Crystal, Case, Theory, Remark, Oxygen-17 quadrupolar coupling C_Q [MHz]
amorphous InGaZnO4, "O atom (bonded to 1 In and 2 Ga; 2.81 Å from the defect) at an O vacancy (charge +2; the missing O was bonded to 1 In, 2 Ga and 1 Zn; nearest metals In at 2.3 Å, Zn at 2.3 Å, Ga at 2.4 Å, Ga at 2.7 Å and Ga at 2.9 Å)", LAK on r2SCAN geometries, such values missed their lab check; a learned potential made the glass; includes a lasting rearrangement of the glass, 4.69